First-principles data

compound & system & theory & remark & shortest Ga–C bond length [Å] & d$_{max}$(Ga–C) [Å] & bond length between adsorbate Ga and surface As [Å] & vertical position with respect to the top non-H surface atom prior to adsorption [Å] \\
\hline
bare (110) face of In$_{0.5}$Ga$_{0.5}$As & Ga atom (in C2H6Ga; bonded to 2 C, and to As of the surface) of reacted GaMe3 (split into C2H6Ga (on As) and CH3 (on Ga)), coverage = 0.69/nm2 & r2SCAN+rVV10 & the alloy is an ordered stand-in; other products may be lower & 1.95 & 1.96 & 2.41 & 1.1 \\